Formula  Space group  Case  Method  Remark  Result
isolated neutral S–Se atom pair  -  lowest electronic state found, head-on collision, vs. center-of-mass energy  scalar-relativistic LDA  not checked against measurements  turning-point distance for a collision energy of 1000 eV 0.513 Å; turning-point distance for a collision energy of 3000 eV 0.3386 Å
reaction Al(Me-amd)* → Al* + Me-amd* on Ni(111)  -  Me-amd: N,N'-dimethylacetamidinate  r2SCAN+rVV10//rev-vdW-DF2  the same calculation in rev-vdW-DF2 missed its lab check; DFT didn't follow the whole path  activation energy from the adsorbed reactant 0.96 eV
diamond-cubic Ge  Fd-3m  As on Ge's site next to Ga on Ge's site, at the measured lattice, charge 0, atom: As with 3 Ge at 2.48 Å and 1 Ga at 2.50 Å, part of the defect  PBEsol ΔSCF on r2SCAN geometries  such values missed their lab check; one k-point can split like atoms by about 0.3 eV; less sure, as charge may have moved towards the hole  As 3d BE shift referenced to the arsenic-on-germanium defect with charge +1 -0.43 eV
NbP  I41md  free-standing 0.49 nm diameter [100] nanowire, 4 atoms per repeat, as Nb2P2  RPBE on rescaled r2SCAN geometries  this method missed its lab check on elements' work functions; counted from a Fermi level inside its gap  Φ 3.99 eV
methylated amorphous SiO₂ as a model for SiOCH, with 2.8 Si–CH₃ nm⁻² and 1.4 OH nm⁻²  -  reaction O-H* + Ru(cymene)(chd) → O-Ru(chd)(cymene·H)* (Ru(cymene)(chd) = (1,3-cyclohexadiene)(p-cymene)ruthenium) at a full inhibitor layer of bis(dimethylamino)dimethylsilane (bound by SiMe2(NMe2)2 + H* → SiC4H12N* + C2H7N; 0.7 per nm²), 1.45 nm² periodic slab, gas held at 10 Pa  transition-state theory on ωB97M-V//r2SCAN+rVV10  not checked against measurements; an unconfirmed saddle; one patch of a glass that a learned potential made; the product can fall back, so it assumes a further step that takes 1 s; the slab may have a lower form; with estimated vibrations  log₁₀ of the net reaction rate per surface site (s⁻¹) at 150 °C, side reactions ignored -19.7; log₁₀ of the net reaction rate per surface site (s⁻¹) at 250 °C, side reactions ignored -19.0; log₁₀ of the net reaction rate per surface site (s⁻¹) at 350 °C, side reactions ignored -18.6
180° domain wall on (010) in ferroelectric orthorhombic Pca2_1 HfO₂ with F substituted for O at the wall  -  tetragonal mode in antiphase across the wall, in-register polar layers (Pbca-like), +1 charge state, defect position (0.25, 0.25, 0.25) in nonpolar parent cell units, O site of coordination number 4, one defect every 53 Å² of wall, wall motion via oxygen crossing the cation layer  r2SCAN on r2SCAN+rVV10 geometries  not checked against measurements; uncorrected for its images' field, which can attract the wall  domain-wall step barrier through the defect, easier direction 0.957 eV; energy barrier for the domain wall to step through the defect in the harder direction 0.989 eV; overall activation energy for the domain wall to cross the defect, easier direction 1.005 eV; ΔE_barrier for the DW to pass the defect, overall, harder direction 1.005 eV
amorphous Ga-Zn oxide (Ga:Zn = 2:1)  -  O atom (bonded to 2 Ga and 1 Zn at 1.81 to 1.93 Å), defect-free, quenched sample 2  HSE06 on r2SCAN geometries  such values missed their lab check; a learned potential made the glass  nuclear quadrupole coupling constant C_Q of ¹⁷O 6.07 MHz
gas-phase reaction Ge(iPrCp)2 → Ge(iPrCp) + iPrCp  -  -  ωB97M(2)//PBE0-D3(BJ)  not checked against measurements  BDE at 298 K 279.9 kJ/mol
θ-CuAl2  I4/mcm  -  r2SCAN meta-GGA  not checked against measurements  squared Drude plasma frequency (ħω_p)² along a 72.5 eV²; c-axis Drude plasma energy squared 82.8 eV²
non-crystalline Ga₂O₃  -  Ga atom (bonded to 5 O; 2.99 Å from the defect) at interstitial H (charge -1; as a hydroxyl; nearest metals Ga at 2.2 Å, Ga at 2.7 Å, Ga at 3.0 Å, Ga at 3.2 Å and Ga at 3.3 Å)  r2SCAN meta-GGA  not checked against measurements; a learned potential made the glass; metals trap two of the electrons, and in HSE06 such forms are almost never as stable as charge +1; includes a lasting rearrangement of the glass; without the cell's charged background, about 0.2 eV higher per unit of positive charge; with the core hole its sign may differ  initial-state Ga 1s core-level binding energy shift relative to the Ga average in the defect-free film -0.42 eV; initial-state chemical shift of the Ga 1s XPS binding energy from the same atom's defect-free value -0.53 eV
amorphous InGaZnO4  -  O atom (neighbours Zn at 1.98 Å (which has 5 O), Zn at 2.09 Å (4 O), In at 2.14 Å (4 O), In at 2.36 Å (3 O); 3.03 Å from the defect) at an O vacancy holding one H (charge -1; as H on metal; the missing O was bonded to 2 In, 1 Ga and 1 Zn; nearest metals Zn at 1.6 Å, Ga at 2.2 Å, In at 2.4 Å, Ga at 3.1 Å and In at 3.3 Å)  r2SCAN meta-GGA  not checked against measurements; a learned potential made the glass; metals trap two of the electrons, and in HSE06 such forms are almost never as stable as charge +1; without the cell's charged background, about 0.2 eV higher per unit of positive charge; with the core hole its sign may differ  initial-state O 1s core-level binding energy shift relative to the O average in the defect-free film 0.22 eV; initial-state chemical shift of the O 1s XPS binding energy from the same atom's defect-free value 0.87 eV
rutile TiO₂  -  (110) film clamped to the lattice of RhO2, space group Cmm2, the ideal rutile cell's axes a ≤ b, single domain at 0 K and fixed strain  r2SCAN+rVV10 with PBEsol's Born charges and ε∞  this method missed its lab check; the cell is polar, so this may be a frozen ferroelectric's response; undoped rutile TiO2 comes out much too soft  out-of-plane εr between E = −1 and +1 MV/cm 245; out-of-plane polarization change ΔP⊥ under an applied field of 1 MV/cm 21.62 μC cm⁻²; capacitive energy density at 1 MV/cm (E ⊥ film plane) 11.05 J/cm³
dissociation of adsorbed NO into adsorbed N and adsorbed O on Si-terminated RhSi(011) with the MnP structure (b < a < c setting)  -  -  RPBE//rev-vdW-DF2  not checked against measurements  reaction energy relative to isolated adsorbed species, without coadsorbate interactions -1.08 eV
Pb-substituted Ruddlesden-Popper Sr₃Ti₂O₇ (1 Pb on Sr sites per 2 f.u.)  -  stress-free, space group P1, the ideal Ruddlesden-Popper cell's axes a ≤ b  DFT (PBEsol)  not checked against measurements  lattice parameter a 3.886 Å; b lattice parameter 3.897 Å; cell length c 20.315 Å; volume per f.u. 153.80 Å³; mean interoctahedral B–X–B bond angle 176.1 degrees; maximum deviation from 90° of the angles between lattice vectors 0.5 degrees
H-terminated Si(100)-(2×1) (one H per dimer atom)  -  C atom (in C4H12NSi; bonded to 3 H and C; one of 2 alike) of the adsorbed product of the step Si-H* + SiH2(NEt2)2 → Si-SiH2(NEt2)* + HNEt2, θ = 0.85 nm⁻²  r2SCAN ΔSCF on r2SCAN+rVV10 geometries  its lab check passed, but had no case like this; the product may have lower forms  C 1s core ionization energy (relative to the vacuum level of the surface with no adsorbate, calibrated using one experimental peak) 289.44 eV
monoclinic HfO2  P21/c  Cr on Hf's site, charge -1, spin 3/2, about C1 symmetry, nucleus: Cr with 6 O at 1.92 to 2.23 Å, part of the defect and with the most spin  r2SCAN on HSE06 geometries  transition-metal guests' couplings missed their lab check; the orbital term is left out, and may be large; in a test radical the isotropic part was over 25% off the all-electron value  Fermi contact hyperfine coupling of ⁵³Cr 29.1 MHz; anisotropic hyperfine constant b of ⁵³Cr (A∥ = a + 2b) -1.01 MHz